compound  space group  system  method  remark  result
Mg$_{2}$GeSe$_{3}$  P-3m1, No. 164  H interstitial (H$_\text{i}$)  r2SCAN, against HSE06's band edges  -  position of the defect's donor level below E$_{CBM}$ 0.64 eV; defect acceptor level above the valence band edge 0.83 eV; ionisation energy of the defect's deepest level with respect to the closer band edge 0.64 eV; ΔE$_{form}$(H_i, q = +1) at the VBM 1.33 eV
Sr$_{4}$As$_{2}$O  I4/mmm, No. 139  H interstitial (H$_\text{i}$)  r2SCAN, against HSE06's band edges  -  position of the defect's donor level below E$_{CBM}$ 0.93 eV; defect acceptor level above the valence band edge 0.92 eV; ionisation energy of the defect's deepest level with respect to the closer band edge 0.92 eV; ΔE$_{form}$(H_i, q = +1) at the VBM 0.33 eV
Ga$_{3}$AlSbAs$_{3}$  Pmm2, No. 25  H interstitial (H$_\text{i}$)  r2SCAN, against HSE06's band edges  -  position of the defect's donor level below E$_{CBM}$ 0.65 eV; defect acceptor level above the valence band edge 0.43 eV; ionisation energy of the defect's deepest level with respect to the closer band edge 0.43 eV; ΔE$_{form}$(H_i, q = +1) at the VBM 1.60 eV
Na$_{2}$Cu$_{2}$MgZnTe$_{4}$  P2$_{1}$/m, No. 11  H interstitial (H$_\text{i}$)  r2SCAN, against HSE06's band edges  -  position of the defect's donor level below E$_{CBM}$ 1.02 eV; ionisation energy of the defect's deepest level with respect to the closer band edge 0.24 eV; defect acceptor level above the valence band edge 0.24 eV; ΔE$_{form}$(H_i, q = +1) at the VBM 1.27 eV
LiCuMgSiS$_{4}$  I-4, No. 82  substitutional Ni on the Cu site (NiCu)  r2SCAN, against HSE06's band edges  -  position of the defect's donor level below E$_{CBM}$ 2.49 eV; defect acceptor level above the valence band edge 2.74 eV; ionisation energy of the defect's deepest level with respect to the closer band edge 1.22 eV; acceptor-related photoluminescence band maximum ħω_max 2.18 eV; classical capture barrier height in the configuration coordinate diagram 3.84 eV
CdZn3Te4  I-42m  interstitial H  r2SCAN+rVV10, against HSE06's band edges  -  position of the defect's donor level below E$_{CBM}$ 1.07 eV; defect acceptor level above the valence band edge 1.00 eV; ionisation energy of the defect's deepest level with respect to the closer band edge 1.00 eV; ΔE$_{form}$(H_i, q = +1) at the VBM 1.23 eV
scandium carbodiimide (Sc$_{2}$(CN$_{2}$)$_{3}$)  R-3c, No. 167  H interstitial (H$_\text{i}$)  r2SCAN, against HSE06's band edges  -  position of the defect's donor level below E$_{CBM}$ 1.87 eV; ionisation energy of the defect's deepest level with respect to the closer band edge 1.87 eV; defect acceptor level above the valence band edge 2.80 eV; ΔE$_{form}$(H_i, q = +1) at the VBM -1.11 eV
YScN$_{2}$  R-3m, No. 166  H interstitial (H$_\text{i}$)  a hydrogen-like model (on r2SCAN's band mass)  a hydrogen-like estimate  position of the defect's donor level below E$_{CBM}$ 0.00 eV; ionisation energy of the defect's deepest level with respect to the closer band edge 0.00 eV